DFT results

NiPd3O4 [Pmmm] by r2SCAN+U => mass density 7.53 g cm⁻³, electronic density of states at the Fermi level N(E_F) 0.059 per eV per atom
HfFeSb [F-43m] by DFT (r2SCAN) => mass density 10.30 g cm⁻³, formation energy ΔE_cp relative to the most competing phases 82 meV atom⁻¹, E_coh 4.86 eV/atom, electronic density of states at the Fermi level N(E_F) 0.39 per eV per atom
BaPt3Ge2 [P6/mmm] by a learned potential, harmonic, on a structure that the potential relaxed and DFT didn't => lowest Γ-point optical phonon frequency from a machine-learned potential (negative if imaginary) 27 1/cm, highest Γ-point phonon frequency without LO-TO splitting (machine-learning potential) 213 1/cm, lowest cell-doubling zone-boundary phonon frequency (MLIP, imaginary modes shown as negative) 29 1/cm, frequency of the most unstable phonon mode with a machine-learned interatomic potential (negative, or 0 if all modes are stable) 0 1/cm, MLIP maximum phonon frequency 233 1/cm, MLIP-predicted mean phonon wavenumber 112 1/cm
copper niobate [No. 14] by r2SCAN+U => mass density 5.53 g cm⁻³, formation energy ΔE_cp relative to the most competing phases 30 meV atom⁻¹; vs observed: CuNb2O6 (phase not stated): density 5.6 g/cm³